Task: estimate the r2SCAN+rVV10 result for the (001) surface of Hg2Cd2ZnSe5 (I-4m2) (ending in half a plane of Hg over Se and Hg, from the bulk band edges).
Answer: valence band maximum below the vacuum level 5.38 eV

Q: What does r2SCAN+rVV10 give for the (001) surface of Ba2ZnS3 (Pnma) (ending in Ba over S, from the bulk band edges)?
A: The valence band maximum below the vacuum level is 3.32 eV.